DFT results

formula & case & functional & remark & result \\
\hline
chlorinated α-Al2O3(0001), with 5.1 terminal Cl and 5.1 bridging OH per nm² & surface Al atom (bonded to 3 O and Cl, and to O of the adsorbate; 1.9 Å below the adsorbate-free surface's top heavy atom; one of 2 alike) beside the adsorbed product of the step O-H* + Ti(OiPr)4 → O-Ti(OiPr)3* + iPrOH, coverage 0.73 per nm² & r²SCAN on r²SCAN+rVV10 geometries & the product may have lower forms & initial-state Bader charge of Al (no core hole) 2.48 e; final-state Bader charge of Al, including the core-hole charge 2.86 e; initial-state Al 2p3/2 CLS range over like atoms (max − min) 0.11 eV \\
Ga_Si defect near the interface of Si$_{3}$N$_{4}$ with the polar faces of Al$_{0.25}$Ga$_{0.75}$N & 5.0 Å into the amorphous Si3N4 from interface 2, the N face, (000-1), of Al0.25Ga0.75N against Si3N4, at a site bonded to 4 N & HISS & one site in one model; shallow levels aren't counted & preferred charge state in the p-type limit (Fermi level at the Al$_{0.25}$Ga$_{0.75}$N VBM) 0.00 e; stable charge state for the Fermi level at the Al$_{0.25}$Ga$_{0.75}$N conduction band minimum -1 e \\